compound, system, method, remark, lower bound on the wavenumber of the unstable (imaginary) mode at the TS [1/cm]
amorphous SiO₂ with 1.4 × 10¹⁴ free OH groups/cm², "etch step (*O)3SiF + HF(g) + H2O(g) → (*O)2SiF2 + *OH + H2O(g) (HF breaking the Si-O back bond, with H2O as the proton's relay), at the Si that starts bonded to F at 1.58, O at 1.63, O at 1.63 and O at 1.65 Å, whose 1.65 Å bond breaks, 1.45 nm² cell", r2SCAN+rVV10, "one patch of a glass that a learned potential made; one site of one small amorphous model; other bonds change too; the saddle covers only part of the step; the surface is metastable, as it has a lower form", 269